First-principles data

Al3As2P (Cc, #9) by WC (remark: doubtful) -> m_e* 0.31 m_e
Zn4S3Se(11-20) slab (P3m1, #156), film 7.7 angstroms in thickness by revPBE -> E_vac − E_CBM 3.33 eV
CrPSe4 (C2/m), sheet, 1 layer by rev-vdW-DF2 -> E_vac − E_CBM 5.30 eV
β-GaSe (P63/mmc), Cd substituting for Ga, 1 in 16 by PBE+D3(BJ) (remark: doubtful: the moment doesn't fit the electron count, so bands are partly filled on this k-mesh) -> total spin magnetic moment of the cell 0.555 μB, maximum atom-resolved spin moment 0.025 μB